DFT results

According to rev-vdW-DF2, GdInCl₆ (C2/c) has a mean distance from the Gd site to its 6 nearest neighbours of 2.672 Å.